First-principles data

LAK on r2SCAN geometries predicts that an O atom (bonded to 2 In and 2 Ga; 3.95 Å from the defect) at interstitial H (charge +1; as a hydroxyl; nearest metals Ga at 2.5 Å, Ga at 2.5 Å, In at 2.7 Å, In at 2.7 Å and In at 3.0 Å) in non-crystalline InGaZnO4 formed by cooling at 3 kelvin per picosecond (remark: such values missed their lab check; a learned potential made the glass) has a nuclear quadrupole coupling constant C_Q of ¹⁷O of 3.71 MHz.